- cassiterite (tin(IV) oxide), silver at the tin position, charge 0, spin 1/2, about C2h symmetry, nucleus: Sn with 6 O at 2.02 to 2.07 Å, 3.74 Å from the atom with the most spin, mean of 2 alike: DFT-HSE06 (remark: the isotropic part lacks core polarization) isotropic ¹¹⁹Sn hyperfine coupling constant A_iso 84.2 MHz, anisotropic ¹¹⁹Sn hyperfine coupling constant b (A∥ = a + 2b) -4.25 MHz